Ru (0001), bare, reaction NiCp2 → C10H9Ni* + H* (by C-H scission; NiCp2 = bis(cyclopentadienyl)nickel) at a full inhibitor layer of (dimethylamino)trimethylsilane (bound by SiMe3(NMe2) → SiC5H14N* + ½ H2; 1.9 per nm²), less one molecule per cell,, 1.57 nm² cell, gas at 10 Pa | transition-state theory on rev-vdW-DF2//r2SCAN+rVV10 (remark: not checked against measurements; a higher saddle may lie on the way; with estimated vibrations) | Arrhenius activation energy of the reaction from the adsorbed state (250 °C): 1.18 eV | log10 of the rate constant of the reaction from the adsorbed state in s⁻¹ (250 °C): 1.7 | log10 of the reverse rate constant in s⁻¹ (250 °C): -1.5 | log10 of the reaction probability per collision (250 °C): 0.0
TiN(111) + 1 ML O (next-layer N sites) + 1/3 ML H (on O), reaction O-H* + WCl5 → O-WCl4* + HCl, 0.93 nm² cell | RPBE//r2SCAN+rVV10 (remark: r2SCAN+rVV10 missed its lab check on barriers; a lower path may exist; crowded by its periodic images; includes a surface proton's move; other bonds change too; the adsorbed molecule is an ion) | activation barrier (from the adsorbed state): 1.38 eV
amorphous HfO$_{2}$ with 6.7 OH/nm², reaction C5H10F3OSi* + H* → C5H11F3OSi at a full inhibitor layer of (dimethylamino)dimethyl(3,3,3-trifluoropropyl)silane (bound by SiMe2(C2H4CF3)(NMe2) + H* → SiC5H10F3* + C2H7N; 1.7 per nm²), 1.19 nm² cell | transition-state theory on r2SCAN+rVV10 (remark: this method missed its lab check on layers' densities and losses; one patch of a glass that a learned potential made) | Arrhenius activation energy of the forward reaction (250 °C): 0.73 eV | log10 of the prefactor of the forward reaction in s⁻¹ (250 °C): 12.8 | log10 of the rate constant of the forward reaction in s⁻¹ (250 °C): 5.8 | Arrhenius activation energy of desorption of the gaseous product (250 °C): 1.57 eV | log10 of the prefactor of desorption of the gaseous product in s⁻¹ (250 °C): 19.5 | log10 of the rate constant of desorption of the gaseous product in s⁻¹ (250 °C): 4.4
amorphous SiO2 with 4.1 OH per nm², reaction [C8H18O3P]* + Ru(tmm)(CO)3 → [C8H18O3P]Ru(tmm)(CO)2* + CO (Ru(tmm)(CO)3 = tricarbonyl(trimethylenemethane)ruthenium) at a full inhibitor layer of octylphosphonic acid (bound by OctPO3H2 + OH* → PC8H18O3* + H2O; 4.1 per nm²), 1.45 nm² cell | rev-vdW-DF2//r2SCAN+rVV10 (remark: not checked against measurements; from a constrained structure, not a true saddle; one patch of a glass that a learned potential made; the slab has a lower form) | transition-state energy (relative to the separated reactants): 4.00 eV | activation barrier (from the adsorbed state): 4.50 eV
W (110), bare, reaction Mo(cht)(CO)3 → Mo(cht)(CO)2* + CO* (Mo(cht)(CO)3 = tricarbonyl(cycloheptatriene)molybdenum) at a full inhibitor layer of ethanol (bound by EtOH → C2H5O* + ½ H2; 6.7 per nm²), 1.48 nm² cell | optB88-vdW//r2SCAN+rVV10 (remark: not checked against measurements; a spectator ligand has slipped on or left its metal; other bonds change too; the inhibitors move aside, over an unknown barrier) | reaction energy (from the separated reactants to the adsorbed products): 0.72 eV
Cu (111), bare, reaction HfCl4 → HfCl3* + Cl* at a full inhibitor layer of diethyl disulfide (bound by Et2S2 → 2 C2H5S*; 2.7 per nm²), less one molecule per cell,, 1.48 nm² cell, gas at 10 Pa | transition-state theory on optB88-vdW//r2SCAN+rVV10 (remark: not checked against measurements; the inhibitors move aside, over an unknown barrier; the reference layer relaxed to a lower form; with estimated vibrations) | Arrhenius activation energy of the reaction from the adsorbed state (250 °C): 0.62 eV | log10 of the rate constant of the reaction from the adsorbed state in s⁻¹ (250 °C): 7.1 | log10 of the reverse rate constant in s⁻¹ (250 °C): 8.5 | log10 of the forward rate per site in s⁻¹, ignoring the reverse reaction (250 °C): 4.1